Calculated properties

* Sr2InBi5 (I4/mmm): r2SCAN density of states within about 0.2 eV of the Fermi energy 0.549 states/eV per atom
* intermetallic Nb$_{4}$V$_{2}$Mo$_{3}$ (P$\bar{3}$m1, No. 164), -1% (0001) biaxial strain: PBEsol density of states within about 0.2 eV of the Fermi energy 0.997 states/eV per atom, avg. in-plane stress (+ = tension) -1.982 GPa
* Am$_{2}$O$_{2}$BrCl (P4mm, No. 99), +2% (100) biaxial strain: PBEsol (remark: doubtful) density of states within about 0.2 eV of the Fermi energy 1.652 states/eV per atom, spin polarization near E$_{F}$ 100 %
* intermetallic HfPtAu$_{7}$ (Imm2, No. 44): r2SCAN+SOC density of states within about 0.2 eV of the Fermi energy 0.467 states/eV per atom
* intermetallic MnFe$_{4}$ (C2/m, No. 12), +3.6% (001) biaxial strain: r2SCAN density of states within about 0.2 eV of the Fermi energy 0.792 states/eV per atom, spin polarization near E$_{F}$ -46.35 %, largest on-site spin moment 3.304 μB
* PdHCl6 (C2/m): rev-vdW-DF2 density of states within about 0.2 eV of the Fermi energy 1.288 states/eV per atom
* iron cobalt germanide (Fe$_{3}$Co$_{4}$Ge$_{2}$) (P$\bar{3}$m1, No. 164): PBEsol+SOC density of states within about 0.2 eV of the Fermi energy 0.676 states/eV per atom, largest on-site spin moment 2.740 μB, largest orbital moment magnitude on any atom 0.053 μB
* Ca2Pd2Sn3Pb (Cm), on the lattice of Ca2Pd2Sn3Ge: PBEsol density of states within about 0.2 eV of the Fermi energy 0.353 states/eV per atom
* intermetallic Mg$_{2}$GaAl$_{2}$ (P2/m, No. 10): AM05 density of states within about 0.2 eV of the Fermi energy 0.367 states/eV per atom
* intermetallic Sc$_{3}$HfCd$_{4}$ (P4/mmm, No. 123), keeping the Sc$_{3}$HfZn$_{4}$ lattice: r2SCAN (remark: doubtful: the average over energy may be far from the value at the Fermi level itself, and can even change the other way) density of states within about 0.2 eV of the Fermi energy 0.891 states/eV per atom
* intermetallic Ni$_{2}$CoCuIn$_{2}$ (P3m1, No. 156), keeping the Ni$_{2}$AgCuIn$_{2}$ lattice: PBEsol density of states within about 0.2 eV of the Fermi energy 0.753 states/eV per atom, spin polarization near E$_{F}$ -21.01 %, largest on-site spin moment 0.914 μB
* Cr2B (I4/mcm): WC density of states within about 0.2 eV of the Fermi energy 0.873 states/eV per atom
* palladium sulfide (Pd$_{3}$S) (Cmcm, No. 63): HISS density of states within about 0.2 eV of the Fermi energy 0.163 states/eV per atom
* intermetallic NiIrCu$_{6}$ (P4/mmm, No. 123): HSEsol density of states within about 0.2 eV of the Fermi energy 0.411 states/eV per atom
* intermetallic Ag$_{3}$Sn (Imm2, No. 44): HSE06 density of states within about 0.2 eV of the Fermi energy 0.248 states/eV per atom, Fermi-surface average of v$_{F}$ 11.13 10⁵ m/s
* barium bismuth oxide (Ba$_{3}$BiO) (Pm$\bar{3}$m, No. 221), +2% (111) biaxial strain: SCAN density of states within about 0.2 eV of the Fermi energy 0.534 states/eV per atom